Relaxed structures from a DFT study of C on Si's site near the interface of nitrided SiO2 on the polar faces of 4H-SiC

They can include metastable forms and reference structures, such as a clean host or a free molecule. Learned potentials proposed many of the starting structures, and made any amorphous part.

A periodic cell (C84H3N13O62Si121), relaxed in r2SCAN:
283
Lattice="11.0972 0 0 -0.4268 11.089 0 -0.4669 -0.38 26.8402" pbc="T T T"
C 8.009 0.691 0.544
C 2.055 2.033 0.699
C 6.341 6.535 0.708
C 3.279 7.269 0.736
C 0.212 7.93 0.68
C 10.156 2.921 0.788
N 5.022 1.364 0.92
N 7.111 3.599 0.949
C 1.232 5.04 0.864
N 8.386 8.776 0.874
N 5.422 9.564 0.863
N 2.467 10.227 0.941
N 10.559 10.955 0.895
N 4.206 4.266 0.963
N 9.261 5.808 0.986
Si 9.75 1.122 1.307
Si 6.695 1.889 1.341
Si 5.013 7.862 1.251
Si 2.003 8.537 1.345
Si 10.062 9.278 1.295
Si 7.117 10.005 1.253
Si 1.596 0.309 1.352
Si 3.77 2.569 1.354
Si 0.791 3.309 1.413
Si 8.799 4.116 1.415
Si 5.849 4.757 1.399
Si 2.958 5.496 1.434
Si 8.073 7.07 1.383
Si 4.15 10.748 1.355
Si -0.141 6.232 1.458
C 1.587 0.367 3.246
C 9.695 1.124 3.211
C 6.721 1.851 3.233
C 5.001 7.764 3.176
C 1.99 8.493 3.24
C 10.131 9.231 3.208
C 7.139 10.022 3.18
C 4.151 10.726 3.245
C 3.723 2.582 3.253
C 0.759 3.32 3.285
C 8.843 4.077 3.285
C 5.868 4.831 3.27
C 2.89 5.548 3.3
C -0.113 6.276 3.309
C 7.982 7.047 3.255
Si 6.703 8.291 3.847
Si 8.845 10.48 3.844
Si 6.284 0.135 3.872
Si 3.295 0.861 3.888
Si 0.311 1.595 3.882
Si 8.418 2.344 3.883
Si 5.435 3.086 3.883
Si 2.462 3.816 3.913
Si 10.559 4.548 3.914
Si 7.567 5.319 3.905
Si 4.59 6.057 3.893
Si 1.598 6.777 3.906
Si 9.697 7.529 3.895
Si 3.714 8.999 3.856
Si 0.727 9.733 3.877
C 6.281 0.134 5.775
C 3.295 0.867 5.784
C 0.305 1.601 5.775
C 8.417 2.346 5.777
C 5.438 3.092 5.777
C 2.452 3.826 5.796
C 10.554 4.562 5.795
C 7.562 5.319 5.789
C 4.587 6.059 5.783
C 1.591 6.784 5.796
C 9.69 7.531 5.783
C 6.699 8.277 5.758
C 3.717 8.998 5.767
C 0.729 9.732 5.774
C 8.84 10.475 5.751
Si 1.586 0.366 6.398
Si 9.694 1.106 6.391
Si 6.711 1.857 6.409
Si 3.733 2.595 6.407
Si 0.74 3.329 6.406
Si 8.838 4.08 6.4
Si 5.857 4.821 6.413
Si 2.881 5.557 6.41
Si -0.125 6.298 6.405
Si 7.982 7.045 6.409
Si 4.999 7.779 6.41
Si 2.011 8.508 6.417
Si 10.12 9.254 6.407
Si 7.132 9.995 6.4
Si 4.146 10.724 6.407
C 1.586 0.365 8.28
C 9.691 1.104 8.272
C 6.707 1.862 8.302
C 3.736 2.602 8.287
C 0.737 3.336 8.288
C 8.828 4.088 8.275
C 5.85 4.821 8.304
C 2.88 5.561 8.291
C -0.132 6.308 8.283
C 7.982 7.045 8.305
C 4.995 7.777 8.305
C 2.007 8.511 8.318
C 10.119 9.259 8.303
C 7.127 9.994 8.297
C 4.141 10.726 8.307
Si -0.115 -0.105 8.934
Si 7.986 0.629 8.933
Si 4.999 1.366 8.939
Si 2.036 2.08 8.889
Si 10.094 2.838 8.867
Si 7.132 3.593 8.934
Si 4.146 4.326 8.945
Si 1.164 5.095 8.888
Si 9.268 5.805 8.929
Si 6.273 6.546 8.941
Si 0.292 8.022 8.949
Si 8.412 8.773 8.938
Si 5.421 9.495 8.945
Si 3.289 7.279 8.953
Si 2.432 10.236 8.954
C 10.083 2.84 10.719
C -0.111 -0.091 10.842
C 7.985 0.638 10.834
C 4.991 1.369 10.838
C 2.043 2.073 10.752
C 7.135 3.601 10.832
C 1.162 5.111 10.751
C 9.268 5.806 10.833
C 6.273 6.548 10.839
C 8.412 8.785 10.835
C 5.412 9.488 10.85
C 4.144 4.33 10.857
C 3.278 7.274 10.862
C 0.277 8.023 10.86
C 2.423 10.233 10.868
Si 0.729 3.339 11.158
Si 9.706 1.149 11.443
Si 6.697 1.877 11.45
Si 8.862 4.07 11.443
Si 7.987 7.054 11.439
Si 1.589 0.4 11.508
Si 3.702 2.603 11.469
Si 5.861 4.826 11.482
Si 2.841 5.544 11.49
Si -0.125 6.282 11.491
Si 4.983 7.755 11.496
Si 1.983 8.5 11.49
Si 10.116 9.287 11.481
Si 7.117 10.005 11.463
Si 4.138 10.731 11.472
C 0.727 3.336 12.883
C 9.72 1.18 13.344
C 6.678 1.892 13.322
C 7.993 7.069 13.304
C 3.683 2.616 13.383
C 8.894 4.062 13.367
C 5.895 4.838 13.399
C 2.817 5.51 13.428
C -0.137 6.263 13.448
C 4.963 7.728 13.419
C 1.964 8.492 13.376
C 10.109 9.324 13.393
C 7.104 10.019 13.354
C 4.131 10.719 13.368
C 1.59 0.424 13.505
Si 0.353 1.847 13.909
Si 8.4 2.369 13.937
Si 2.207 3.744 13.898
Si -0.381 4.393 13.911
Si 7.65 5.344 13.929
Si 3.679 8.988 13.939
Si 6.248 0.17 13.966
Si 3.331 0.896 14.03
Si 5.414 3.136 14.005
Si 9.669 7.599 13.966
Si 6.692 8.271 13.978
Si 8.798 10.564 13.96
Si 4.541 5.969 14.061
Si 1.558 6.739 14.084
Si 0.717 9.751 14.08
C 0.73 3.311 15.205
O 7.915 5.487 15.546
H 6.7 8.261 15.459
O 8.384 2.207 15.578
O 3.485 8.935 15.564
O 8.546 10.755 15.599
N 6.292 0.428 15.713
O 3.636 0.98 15.66
O 4.52 5.684 15.703
N 9.485 7.813 15.679
N 5.359 3.118 15.77
N 0.742 9.433 15.829
N 1.614 6.796 15.864
Si 7.915 0.774 16.213
Si 5.05 1.484 16.333
H 0.716 3.286 16.295
Si 2.132 8.431 16.306
Si 8.955 6.355 16.432
Si 4.988 4.509 16.748
O 10.319 5.462 16.67
Si -0.625 8.805 16.713
Si 0.573 6.261 17.162
O 6.111 5.203 17.701
O 0.005 7.689 17.725
O 7.896 0.901 17.792
O 8.208 6.799 17.768
O 2.599 8.383 17.832
O 3.92 3.952 17.88
O 9.814 9.743 17.854
O 4.924 1.561 17.957
Si 6.846 6.378 18.519
O 1.065 5.646 18.599
O 5.932 7.706 18.691
Si 4.017 2.624 18.829
O 0.289 0.704 18.927
O 2.548 1.988 19.029
Si 7.608 0.4 19.293
O 2.059 10.403 19.333
O 6.007 10.36 19.346
Si 10.028 10.502 19.267
Si 2.456 8.838 19.364
Si 1.756 0.734 19.624
O 8.994 -0.234 19.777
Si 5.521 8.854 19.76
O 7.37 5.825 19.936
Si 0.595 6.398 19.999
O 3.931 8.773 20.025
O 1.393 7.834 20.08
O 7.38 1.73 20.179
O 10.04 6.292 20.162
O 4.602 2.877 20.315
O -0.382 9.828 20.613
O 8.905 3.895 20.82
Si 8.728 5.516 20.753
O 6.26 8.47 21.147
O 1.529 0.799 21.238
O 1.087 5.616 21.318
Si 7.911 2.72 21.357
Si 5.103 2.724 21.858
Si 0.265 10.642 21.896
O 6.572 3.426 21.958
O 7.684 10.466 22.112
O 5.366 1.164 22.251
O 8.363 5.997 22.264
O 8.684 1.869 22.505
Si 6.694 9.262 22.472
O 10.586 0.092 22.814
O 4.079 3.346 22.924
Si 1.204 5.71 22.917
O 1.258 9.804 22.857
Si 9.025 0.362 23.002
O 5.422 9.85 23.248
O 2.322 6.8 23.342
O 1.616 4.229 23.392
O 7.477 8.235 23.422
Si 7.721 6.666 23.542
Si 5.286 0.24 23.578
O -0.163 6.146 23.688
O 3.752 0.065 23.932
O 6.194 6.046 23.934
Si 3.042 3.855 24.079
Si 2.125 10.11 24.22
O 8.621 0.001 24.549
O 6.145 0.875 24.821
O 3.616 5.195 24.764
O 8.598 6.451 24.847
Si 3.062 7.042 24.778
O 2.73 8.742 24.797
O 2.634 2.583 25.047
Si 10.129 6.013 25.087
C 5.632 6.39 25.054
O 4.754 7.315 25.096
O 1.636 0.01 25.18
O -0.024 2.044 25.207
O 8.309 2.351 25.343
O 10.046 4.42 25.433
Si 7.62 0.858 25.511
Si 1.493 1.573 25.641
Si 9.793 2.857 25.801
O 6.16 5.87 26.105
O -0.337 7.132 26.111
O 2.358 6.75 26.223
H 0.823 4.671 26.615

A periodic cell (C84H3N13O62Si121, charge +3, net moment 1 μB), relaxed in r2SCAN:
283
Lattice="11.0972 0 0 -0.4268 11.089 0 -0.4669 -0.38 26.8402" pbc="T T T"
C 8.001 0.7 0.541
C 0.211 7.943 0.64
C 2.054 2.067 0.7
C 6.343 6.585 0.72
C 3.344 7.291 0.691
C 10.152 2.935 0.79
C 1.24 5.064 0.843
N 5.02 1.382 0.912
N 8.398 8.797 0.883
N 5.42 9.577 0.874
N 2.467 10.255 0.918
N 10.564 10.98 0.884
N 7.113 3.611 0.953
N 4.21 4.285 0.95
N 9.265 5.834 0.996
Si 1.593 0.336 1.347
Si 9.746 1.138 1.308
Si 6.699 1.887 1.341
Si 2.005 8.566 1.302
Si 10.079 9.308 1.283
Si 7.126 10.027 1.265
Si 3.767 2.579 1.356
Si 0.786 3.335 1.415
Si 8.806 4.132 1.427
Si 5.839 4.7 1.441
Si 2.959 5.518 1.423
Si -0.124 6.253 1.45
Si 8.151 7.122 1.435
Si 4.989 7.946 1.392
Si 4.143 10.779 1.359
C 1.594 0.387 3.235
C 9.699 1.139 3.207
C 6.725 1.868 3.229
C 3.728 2.605 3.247
C 5.008 7.795 3.239
C 2.007 8.501 3.203
C 10.143 9.246 3.194
C 7.145 10.039 3.184
C 4.153 10.747 3.242
C 0.763 3.342 3.279
C 8.847 4.095 3.287
C 5.874 4.857 3.283
C 2.899 5.574 3.282
C -0.103 6.294 3.298
C 7.986 7.067 3.277
Si 8.855 10.498 3.846
Si 6.288 0.151 3.879
Si 3.296 0.881 3.889
Si 0.315 1.613 3.879
Si 8.424 2.358 3.886
Si 5.437 3.086 3.891
Si 2.465 3.837 3.91
Si 10.565 4.566 3.916
Si 7.581 5.332 3.922
Si 4.587 6.074 3.916
Si 1.605 6.795 3.901
Si 9.721 7.551 3.902
Si 6.72 8.322 3.883
Si 3.705 9.035 3.88
Si 0.737 9.75 3.864
C 8.848 10.487 5.747
C 6.286 0.147 5.774
C 3.3 0.884 5.779
C 0.312 1.614 5.768
C 8.424 2.358 5.775
C 5.444 3.107 5.776
C 2.457 3.844 5.788
C 10.559 4.576 5.791
C 7.568 5.332 5.794
C 4.59 6.07 5.79
C 1.598 6.799 5.787
C 9.698 7.543 5.782
C 6.708 8.291 5.774
C 3.717 9.015 5.773
C 0.739 9.743 5.76
Si 1.59 0.378 6.393
Si 9.702 1.117 6.389
Si 6.72 1.868 6.411
Si 3.735 2.61 6.406
Si 0.745 3.341 6.403
Si 8.845 4.09 6.403
Si 5.864 4.833 6.422
Si 2.884 5.57 6.414
Si -0.117 6.308 6.406
Si 7.99 7.056 6.42
Si 5.003 7.793 6.419
Si 2.013 8.52 6.421
Si 10.128 9.267 6.406
Si 7.141 10.01 6.408
Si 4.151 10.742 6.413
C 1.59 0.371 8.274
C 9.696 1.111 8.267
C 6.711 1.871 8.299
C 3.74 2.611 8.284
C 0.742 3.344 8.283
C 8.834 4.096 8.274
C 5.855 4.829 8.305
C 2.883 5.57 8.29
C -0.128 6.316 8.281
C 7.988 7.051 8.307
C 4.997 7.785 8.306
C 2.01 8.518 8.316
C 10.126 9.266 8.298
C 7.133 10.003 8.297
C 4.145 10.735 8.306
Si -0.111 -0.101 8.934
Si 7.994 0.635 8.933
Si 5.004 1.371 8.939
Si 2.04 2.085 8.887
Si 10.1 2.842 8.866
Si 7.139 3.599 8.936
Si 4.152 4.334 8.947
Si 1.17 5.1 8.89
Si 9.275 5.809 8.934
Si 6.279 6.553 8.945
Si 8.42 8.778 8.94
Si 5.427 9.501 8.947
Si 3.294 7.285 8.958
Si 0.298 8.026 8.953
Si 2.436 10.241 8.955
C 2.046 2.073 10.749
C 10.084 2.843 10.715
C -0.109 -0.091 10.838
C 7.988 0.64 10.828
C 4.992 1.373 10.832
C 7.139 3.605 10.828
C 1.163 5.115 10.75
C 9.271 5.807 10.834
C 6.274 6.553 10.837
C 8.415 8.787 10.831
C 5.414 9.491 10.844
C 4.146 4.336 10.853
C 3.279 7.278 10.862
C 0.278 8.023 10.859
C 2.422 10.236 10.864
Si 0.724 3.348 11.159
Si 9.705 1.154 11.447
Si 7.986 7.058 11.446
Si 1.584 0.402 11.516
Si 6.697 1.884 11.45
Si 3.7 2.611 11.472
Si 8.862 4.075 11.451
Si 5.86 4.832 11.486
Si 2.839 5.55 11.499
Si -0.127 6.286 11.501
Si 4.981 7.762 11.504
Si 1.978 8.504 11.5
Si 10.115 9.289 11.487
Si 7.116 10.009 11.463
Si 4.135 10.735 11.473
C 0.735 3.326 12.883
C 9.723 1.174 13.342
C 6.684 1.887 13.313
C 7.995 7.063 13.305
C 7.109 10.012 13.345
C 3.687 2.615 13.372
C 8.9 4.052 13.369
C 5.901 4.835 13.392
C 2.821 5.507 13.43
C 4.965 7.727 13.42
C 1.963 8.486 13.381
C 10.11 9.315 13.391
C 4.134 10.713 13.358
C 1.588 0.416 13.498
C -0.132 6.253 13.45
Si 0.352 1.844 13.917
Si 8.401 2.363 13.949
Si 2.207 3.743 13.908
Si -0.378 4.389 13.926
Si 7.652 5.339 13.937
Si 6.251 0.164 13.959
Si 3.327 0.893 14.021
Si 5.418 3.133 14.002
Si 9.666 7.592 13.978
Si 6.693 8.27 13.987
Si 3.675 8.987 13.951
Si 8.8 10.557 13.96
Si 4.544 5.969 14.066
Si 1.557 6.736 14.104
Si 0.71 9.746 14.096
C 0.731 3.306 15.209
O 7.917 5.468 15.548
H 6.702 8.266 15.466
O 3.632 0.97 15.639
O 8.385 2.185 15.584
O 3.473 8.94 15.571
O 8.555 10.735 15.592
N 6.298 0.407 15.696
O 4.535 5.679 15.697
N 9.478 7.792 15.685
N 5.371 3.102 15.752
N 0.723 9.427 15.838
N 1.614 6.793 15.877
Si 7.92 0.744 16.213
Si 5.055 1.463 16.302
H 0.716 3.28 16.298
Si 2.121 8.433 16.32
Si 8.957 6.331 16.445
Si 4.991 4.491 16.733
O 10.329 5.446 16.675
Si 10.452 8.789 16.725
Si 0.574 6.252 17.183
O 6.102 5.157 17.711
O -0.002 7.68 17.737
O 7.902 0.83 17.791
O 3.88 3.922 17.811
O 8.207 6.76 17.782
O 2.575 8.393 17.847
O 4.904 1.515 17.915
O 9.751 9.703 17.861
Si 6.847 6.327 18.531
O 1.063 5.636 18.626
Si 3.98 2.588 18.739
O 5.928 7.651 18.71
O 0.263 0.659 18.882
O 2.514 1.973 18.988
Si 7.599 0.354 19.295
Si 9.994 10.474 19.259
Si 2.438 8.829 19.382
O 6.008 10.308 19.372
O 2.049 10.397 19.385
Si 1.719 0.727 19.594
O 8.982 -0.249 19.835
Si 5.503 8.803 19.766
O 7.382 5.751 19.939
Si 0.599 6.376 20.029
O 3.913 8.742 20.033
O 7.371 1.713 20.144
O 1.385 7.816 20.111
O 4.637 2.838 20.19
O 10.054 6.24 20.22
O -0.391 9.804 20.599
Si 8.726 5.47 20.784
O 8.925 3.85 20.898
O 1.449 0.843 21.207
O 6.19 8.385 21.173
Si 7.913 2.658 21.35
O 1.122 5.616 21.376
Si 5.14 2.61 21.692
O 6.553 3.372 21.924
Si 0.229 10.656 21.854
O 5.443 1.075 22.124
O 7.688 10.247 22.222
O 8.332 5.994 22.278
O 8.607 1.735 22.495
Si 6.575 9.137 22.527
O 3.968 3.133 22.69
O 10.566 0.034 22.828
O 1.29 9.876 22.822
Si 8.995 0.249 23.015
Si 1.133 5.75 22.966
O 5.306 9.82 23.251
Si 5.302 0.258 23.51
O 1.746 4.367 23.534
O 2.132 6.92 23.475
Si 7.557 6.508 23.556
O 7.122 8.029 23.552
O 6.136 5.545 23.748
O -0.281 6.073 23.674
O 3.741 0.275 23.847
Si 3.116 3.653 23.921
C 4.955 5.812 24.149
Si 2.107 10.354 24.136
O 4.557 7.035 24.201
O 4.172 4.861 24.532
O 8.634 -0.039 24.592
Si 2.975 7.478 24.695
O 6.158 0.878 24.761
O 2.773 9.045 24.85
O 8.456 6.344 24.869
O 1.604 0.117 25.149
O 2.691 2.596 25.06
Si 10.018 5.998 25.084
O -0.009 2.133 25.197
O 8.299 2.34 25.336
Si 7.617 0.846 25.495
O 10.003 4.429 25.483
Si 1.476 1.65 25.665
Si 9.765 2.866 25.807
O 2.791 6.714 26.105
O -0.341 7.121 26.063
O 5.944 6.177 26.305
H 0.81 4.687 26.592

A periodic cell (C84H3N13O62Si121, charge +4), relaxed in r2SCAN:
283
Lattice="11.0972 0 0 -0.4268 11.089 0 -0.4669 -0.38 26.8402" pbc="T T T"
O 7.096 6.621 0.188
C 7.991 0.72 0.521
C 2.033 2.052 0.697
C 3.269 7.281 0.692
C 0.223 7.956 0.655
C 10.144 2.942 0.761
C 1.239 5.048 0.836
C 5.984 6.484 0.831
N 8.452 8.868 0.843
N 5.005 1.38 0.905
N 7.086 3.634 0.926
N 4.129 4.232 0.938
N 5.414 9.578 0.859
N 2.46 10.253 0.921
N 10.572 11.003 0.874
N 9.369 5.826 0.97
Si 7.128 10.044 1.235
Si 1.589 0.338 1.345
Si 9.739 1.152 1.284
Si 6.687 1.905 1.319
Si 8.313 7.173 1.288
Si 1.987 8.574 1.319
Si 10.105 9.348 1.276
Si 4.138 10.78 1.349
Si 3.73 2.551 1.357
Si 0.772 3.327 1.402
Si 8.804 4.144 1.39
Si 5.744 4.665 1.403
Si 2.932 5.497 1.42
Si 4.929 7.958 1.369
Si -0.076 6.25 1.454
C 7.968 7.066 3.145
C 1.585 0.386 3.236
C 9.689 1.144 3.188
C 6.713 1.869 3.213
C 3.711 2.592 3.249
C 4.973 7.797 3.236
C 1.995 8.507 3.214
C 10.14 9.256 3.186
C 7.136 10.041 3.155
C 4.143 10.745 3.237
C 0.749 3.34 3.269
C 8.837 4.099 3.254
C 5.845 4.841 3.261
C 2.882 5.568 3.28
C -0.099 6.297 3.299
Si 6.709 8.314 3.819
Si 8.845 10.502 3.823
Si 6.279 0.152 3.857
Si 3.286 0.877 3.886
Si 0.303 1.613 3.866
Si 8.411 2.363 3.859
Si 5.424 3.083 3.88
Si 2.451 3.831 3.901
Si 10.554 4.569 3.896
Si 7.561 5.337 3.856
Si 4.571 6.068 3.898
Si 1.598 6.798 3.903
Si 9.702 7.551 3.859
Si 3.691 9.037 3.878
Si 0.727 9.753 3.864
C 7.557 5.338 5.748
C 9.681 7.542 5.75
C 6.702 8.286 5.731
C 8.837 10.488 5.729
C 6.277 0.145 5.759
C 3.29 0.88 5.778
C 0.301 1.613 5.759
C 8.413 2.36 5.755
C 5.433 3.102 5.766
C 2.446 3.841 5.782
C 10.549 4.575 5.775
C 4.579 6.068 5.777
C 1.591 6.8 5.787
C 3.707 9.016 5.772
C 0.728 9.742 5.76
Si 1.581 0.377 6.386
Si 9.691 1.117 6.371
Si 6.711 1.865 6.394
Si 3.726 2.607 6.396
Si 0.735 3.34 6.389
Si 8.833 4.093 6.374
Si 5.857 4.831 6.395
Si 2.875 5.567 6.403
Si -0.129 6.308 6.385
Si 7.979 7.054 6.387
Si 4.998 7.79 6.395
Si 2.006 8.52 6.417
Si 10.115 9.263 6.385
Si 7.132 10.003 6.379
Si 4.144 10.739 6.403
C 1.579 0.372 8.269
C 9.684 1.111 8.253
C 6.701 1.87 8.287
C 3.73 2.612 8.278
C 0.731 3.345 8.273
C 8.821 4.099 8.253
C 5.848 4.829 8.287
C 2.875 5.57 8.282
C -0.14 6.317 8.266
C 7.977 7.051 8.284
C 4.991 7.785 8.29
C 2.001 8.519 8.312
C 10.113 9.264 8.283
C 7.122 9.999 8.278
C 4.136 10.735 8.299
Si -0.12 -0.104 8.923
Si 7.985 0.63 8.919
Si 4.997 1.369 8.931
Si 2.032 2.084 8.881
Si 10.089 2.841 8.851
Si 7.132 3.597 8.922
Si 4.147 4.332 8.937
Si 1.162 5.101 8.879
Si 9.266 5.809 8.918
Si 6.273 6.55 8.93
Si 3.289 7.284 8.948
Si 0.288 8.024 8.943
Si 8.411 8.774 8.924
Si 5.42 9.498 8.935
Si 2.429 10.239 8.95
C 2.037 2.073 10.746
C 10.071 2.845 10.702
C 1.153 5.119 10.741
C -0.119 -0.091 10.829
C 7.977 0.64 10.816
C 4.982 1.374 10.825
C 7.13 3.606 10.816
C 4.138 4.337 10.845
C 9.261 5.809 10.821
C 6.266 6.554 10.826
C 0.267 8.024 10.85
C 8.405 8.787 10.818
C 5.404 9.491 10.835
C 3.271 7.279 10.854
C 2.413 10.237 10.859
Si 0.709 3.354 11.152
Si 9.692 1.157 11.44
Si 6.686 1.888 11.446
Si 8.849 4.079 11.445
Si 7.975 7.062 11.44
Si 1.572 0.405 11.516
Si 3.689 2.615 11.471
Si 5.85 4.836 11.482
Si 2.827 5.553 11.497
Si -0.14 6.29 11.498
Si 4.971 7.764 11.501
Si 1.966 8.506 11.497
Si 10.103 9.292 11.483
Si 7.104 10.011 11.459
Si 4.124 10.738 11.471
C 0.731 3.322 12.875
C 9.716 1.173 13.333
C 6.677 1.888 13.307
C 7.988 7.064 13.298
C 7.101 10.012 13.338
C 3.682 2.616 13.368
C 8.895 4.051 13.359
C 5.896 4.835 13.386
C 2.815 5.506 13.428
C -0.139 6.251 13.445
C 4.96 7.726 13.415
C 1.956 8.483 13.375
C 10.103 9.315 13.384
C 4.127 10.714 13.354
C 1.582 0.415 13.494
Si 0.341 1.846 13.916
Si 8.391 2.366 13.948
Si 2.195 3.745 13.911
Si -0.387 4.391 13.928
Si 7.646 5.343 13.937
Si 6.242 0.168 13.964
Si 3.319 0.896 14.027
Si 5.409 3.137 14.009
Si 9.656 7.597 13.982
Si 6.685 8.272 13.988
Si 3.665 8.989 13.951
Si 8.79 10.559 13.959
Si 4.537 5.971 14.073
Si 1.546 6.738 14.111
Si 0.701 9.745 14.1
C 0.719 3.305 15.206
O 7.918 5.47 15.543
H 6.695 8.268 15.466
O 3.629 0.975 15.64
O 8.381 2.187 15.579
O 3.465 8.941 15.568
O 8.548 10.738 15.586
N 6.292 0.414 15.695
O 4.538 5.681 15.7
N 9.469 7.796 15.685
N 5.366 3.107 15.754
N 0.718 9.424 15.834
N 1.61 6.792 15.878
Si 7.916 0.747 16.217
Si 5.049 1.469 16.313
H 0.702 3.277 16.294
Si 2.117 8.433 16.326
Si 8.957 6.329 16.449
Si 4.995 4.497 16.748
O 10.333 5.446 16.66
Si 10.445 8.793 16.731
Si 0.57 6.25 17.194
O 6.114 5.156 17.719
O -0.009 7.68 17.735
O 7.901 0.833 17.791
O 3.88 3.928 17.818
O 8.218 6.749 17.79
O 2.57 8.387 17.848
O 4.904 1.527 17.923
O 9.756 9.717 17.861
Si 6.859 6.324 18.549
O 1.053 5.634 18.634
O 5.938 7.647 18.708
Si 3.983 2.599 18.759
O 0.269 0.665 18.896
O 2.522 1.975 19.007
Si 7.599 0.355 19.297
Si 9.999 10.48 19.269
Si 2.441 8.827 19.387
O 6.011 10.307 19.363
O 2.052 10.395 19.378
Si 1.727 0.725 19.608
O 8.983 -0.245 19.837
Si 5.508 8.801 19.762
O 7.4 5.76 19.96
O 3.919 8.738 20.026
O 7.367 1.715 20.142
Si 0.612 6.367 20.053
O 1.387 7.814 20.115
O 4.639 2.867 20.207
O 10.071 6.232 20.272
O -0.388 9.802 20.604
Si 8.735 5.457 20.816
O 8.94 3.837 20.899
O 1.467 0.826 21.222
O 6.196 8.383 21.165
Si 7.925 2.648 21.351
O 1.174 5.609 21.386
Si 5.156 2.632 21.706
O 6.577 3.377 21.934
Si 0.242 10.64 21.864
O 5.436 1.087 22.116
O 7.726 10.207 22.232
O 8.323 5.94 22.325
O 8.616 1.709 22.482
Si 6.583 9.124 22.524
O 4.021 3.18 22.734
O 10.585 0.022 22.844
O 1.299 9.848 22.828
Si 9.012 0.23 23.017
Si 1.226 5.766 22.973
O 5.322 9.828 23.241
O 2.306 6.892 23.436
Si 5.304 0.263 23.498
O 7.083 7.994 23.549
O 1.797 4.382 23.58
Si 7.594 6.502 23.61
O -0.17 6.145 23.695
O 3.744 0.265 23.837
Si 3.154 3.647 23.974
O 6.21 5.515 23.99
Si 2.119 10.337 24.136
C 5.02 5.78 24.361
O 4.649 7.01 24.501
O 8.635 -0.036 24.593
O 6.158 0.895 24.745
O 4.211 4.826 24.674
Si 3.003 7.471 24.739
O 8.545 6.426 24.889
O 2.803 9.04 24.86
O 1.61 0.095 25.15
O 2.706 2.564 25.074
Si 10.096 6.025 25.083
O 0 2.126 25.182
O 8.307 2.359 25.307
O 10.037 4.439 25.423
Si 7.617 0.867 25.475
Si 1.476 1.629 25.66
Si 9.778 2.88 25.773
O 2.634 6.713 26.112
O -0.293 7.141 26.086
H 0.812 4.678 26.586
